Sr2La2NiW2O12 (space group R-3m, #166), at 5 GPa / r²SCAN / atomic volume: 12.2 Å^3/atom